Simulation summary

Li2V4O11 (C2/m); PBE; mean distance from the Li site to its 5 nearest neighbours: 2.233 Å